Q: What does PBEsol give for tetragonal Ag2 Mg3 Pt1 in No. 123 (remark: without LO-TO splitting)?
A: The highest phonon wavenumber at q = 0 (without LO–TO splitting) is 302 1/cm.